First-principles data

formula, symmetry, system, method, remark, result
amorphous In-Zn oxide (In:Zn = 2:1), -, "Zn atom (neighbours O at 1.94, 1.97, 1.98 and 2.05 Å; nearest metal Zn at 2.49 Å; 3.64 Å from the defect) at interstitial H (charge +1; as a hydroxyl; nearest metals In at 2.6 Å, In at 2.7 Å, In at 2.7 Å, Zn at 2.8 Å and In at 2.9 Å)", DFT-r2SCAN, "not checked against measurements; a learned potential made the glass; includes a lasting rearrangement of the glass; without the cell's charged background, about 0.2 eV higher per unit of positive charge; with the core hole its sign may differ", initial-state Zn 1s core-level shift (CLS) from the mean Zn binding energy in the defect-free film 0.49 eV; initial-state Zn 1s core-level binding energy shift relative to the same atom in the defect-free structure 0.24 eV
non-crystalline Ga-Zn oxide of metal composition Ga:Zn = 2:1, -, "Ga atom (neighbours O at 1.78, 1.87, 1.94 and 1.95 Å; nearest metal Ga at 2.84 Å; 3.63 Å from the defect) at an O vacancy (charge +2; the missing O was bonded to 3 Ga; nearest metals Ga at 2.3 Å, Ga at 2.4 Å, Ga at 2.7 Å, Zn at 2.9 Å and Ga at 3.1 Å)", DFT-r2SCAN, "not checked against measurements; a learned potential made the glass; includes a lasting rearrangement of the glass; without the cell's charged background, about 0.2 eV higher per unit of positive charge; with the core hole its sign may differ", initial-state Ga 1s core-level shift (CLS) from the mean Ga binding energy in the defect-free film 1.10 eV; initial-state Ga 1s core-level binding energy shift relative to the same atom in the defect-free structure 0.95 eV
perovskite BaTiO3 with 1 Zn for Ti and 1 O vacancy in 8 formula units, -, "lowest arrangement found, stress-free, space group Cm, pseudocubic axes a ≤ b ≤ c", r2SCAN+rVV10, not checked against measurements; includes local shifts around the defects, average polar displacement of Ti along a 0.059 Å; average b-axis polar displacement of titanium atoms 0.059 Å; average polar shift of Ti in the c direction 0.074 Å
AlN, -, "pair made of Ga at the Al position and Ca at the Al position, charge +1, spin 1, about C1 symmetry, nucleus: Al with 4 N at 1.85 to 1.91 Å, 3.93 Å from the atom with the most spin", DFT-HSE06, the isotropic part lacks core polarization, aluminum-27 A-tensor principal value closest to zero -13.2 MHz; principal ²⁷Al hyperfine coupling of second-largest magnitude -14.3 MHz; largest-magnitude principal component of A(²⁷Al) -14.6 MHz
amorphous InGaZnO4 (cooled at 270 K/ps), -, "O atom (bonded to 3 In and 1 Ga; 2.91 Å from the defect) at an O vacancy with one H 4.0 Å away (charge -1; as H on metal; the missing O was bonded to 2 In and 1 Ga; the metals nearest to the vacant site are Zn at 1.7 Å, In at 2.0 Å, In at 2.5 Å, Zn at 3.0 Å and Ga at 3.5 Å)", HSE06 on r2SCAN geometries, "such values missed their lab check; a learned potential made the glass; it may ionize in a larger cell; metals trap two of the electrons, and in HSE06 such forms are almost never as stable as charge +1", ¹⁷O NMR quadrupolar coupling parameter C_Q 2.22 MHz
HfO2, Pca21, "Al on Hf's site next to Ta on Hf's site, charge -1, spin 1/2, about C1 symmetry, nucleus: Ta with 7 O at 1.97 to 2.33 Å, part of the defect and with the most spin", PBEsol on HSE06 geometries, the electron may be partly the host's own, N↑ − N↓ in the atom's Voronoi cell 0.604 electrons
OH-terminated α-cristobalite SiO2(101) with 4.9 OH nm⁻² as single silanols, -, "reaction O-WF5* + tBuOH → O-WF4(OtBu)* + HF (co-reactant's ligand exchange; following O-H* + WF6 → O-WF5* + HF; the grafted W is bonded to one O of the surface), 1.63 nm² cell", r2SCAN+rVV10, -, "ε_HOMO of the product slab relative to the vacuum level after removal of any volatile product -8.09 eV; slab LUMO energy relative to vacuum after the reaction step (any gaseous product removed) -4.22 eV; net change over the step in the simulation cell's out-of-plane dipole (positive outwards, initial surface to final surface, any gas-phase product removed) 0.30 e Å"
baddeleyite (ZrO2), -, "pair made of the H interstitial and Ca at the Zr position, in its lowest form at each charge", DFT-HSE06, the pair may not be bound; not checked against measurements, "minimum principal component of the elastic dipole tensor, charge state -3, Fermi level at the valence band maximum (positive for expansion) 5.3 eV; intermediate principal value of the elastic dipole tensor (positive = expansive) for charge state -3, Fermi level at the VBM 12.5 eV; largest elastic dipole eigenvalue at charge -3, Fermi energy at the valence-band maximum (positive if the lattice expands) 22.5 eV"
trigonal YOF, -, Rh at the Y position, r2SCAN with HSE06 band edges, -, "ZPL position for electron capture by a center of charge 0 3.72 eV; Franck-Condon shift dFC for capture of an electron by a center of charge 0 1.86 eV; ⟨ħω⟩ (e⁻ capture, initial q = 0) 44 meV; classical ΔEb for nonradiative electron capture at charge 0 0.47 eV; full width at half maximum of the emission band at 300 K for electron capture at charge 0 0.81 eV"
bare molybdenum (110) substrate, -, "band of the rock of CH3 bonded to Al (mixed with the rock of CH3 bonded to Al and Mo; the higher in wavenumber of 2 such; one mode per cell) at the reacting site after the step AlHMe2 → AlMe2* + H*, 1.1 nm² cell", r2SCAN+rVV10, such values missed their lab check in r2SCAN+rVV10; the product may have lower forms, harmonic frequency ω 682 1/cm; harmonic band position after H → D exchange 535 1/cm
(10-10) surface of ruthenium carrying 1.1 F per nm² on the terrace, -, "etch step *RuO + *F → RuOF(g) (the Ru is an adatom, and takes F from the terrace), 0.92 nm² cell", r2SCAN+rVV10, not checked against measurements; r2SCAN+rVV10's magnetism here may be an artefact; the open-shell product is less sure; the product is barely a minimum, energy of the desorbed gaseous product relative to its adsorbed state 5.62 eV
oxidation of the Ga–P bond in the GaP cluster model Ga(OH)2(H2O)-PH2 by H2O2 in aqueous solution, -, "no further explicit waters, etchant at 1 mol/L, multistep oxidation", ωB97M-V/SMD//B3LYP-D4, this method missed its lab check; includes the metal's uptake of water; the metal may hold too few waters, "electronic energy of the pre-reaction complex with respect to the separated reactants -42.5 kJ/mol; electronic energy of the first transition state relative to the separated reactants (Ga-O forms, Ga-O breaks and H transfer) 21.0 kJ/mol; electronic energy of intermediate I1 (bond retained, non-aqua ligand newly attached to the metal) measured from the separated-reactant limit -37.5 kJ/mol; electronic energy of the second transition state (3 hydrogen transfers) with respect to the isolated reactants 54.7 kJ/mol; second-intermediate electronic energy (bond not yet cleaved, incoming non-water group coordinated to the metal, zero at infinitely separated reactants) -17.9 kJ/mol; electronic energy change from the isolated reactants to the product complex -388.3 kJ/mol"
CsCl-type RuAl Σ3 (111)[1-10] symmetric tilt boundary with Sn replacing Ru, -, 1.62 solute atoms per nm², LAK + Landauer transport, the same calculation in r2SCAN missed its lab check on pure metals' clean boundaries; the solute hardly binds there; the solute's site lies off the boundary plane; may not be converged, segregation-induced change in GB specific resistance 0.29 fΩ m²; AR 1.82 fΩ m²; R̄ 71.6 %; Landauer conductance per unit area 0.3935 ×10¹⁵ S/m²
clean (11-20) surface of the 4H polytype of SiC, -, "surface C atom (bonded to C and 2 Si; 0.5 Å above the adsorbate-free surface's top heavy atom) beside adsorbed atomic O, coverage 0.93 per nm²", r2SCAN+rVV10, a bond of the surface opens, bond distance R(C–C) 1.58 Å; smallest bonded C–Si distance 1.91 Å; longest C–Si bond length 1.95 Å
monoclinic Ga2O3, -, "Zn interstitial, charge +2, no free-carrier scattering, 1e20 defects/cm³, averaged over directions", PBEsol (partly with r2SCAN force constants) + T-matrix and Boltzmann transport, the same calculation in r2SCAN missed its lab check on dopants that give free carriers; the defect's scattering is probably a little low, lattice thermal conductivity at 300 K with defect scattering from force-constant changes only (defect mass neglected) 12.8 W m-1 K-1
Ta(110) with 0.8 Cl per nm² on its terrace, -, "etch step *TaCl2 + *Cl → TaCl3(g) (the Ta is an adatom, and takes Cl from the terrace), 1.23 nm² cell", r2SCAN+rVV10, the saddle may be that of another motion, ZPVE correction to the reaction barrier -0.01 eV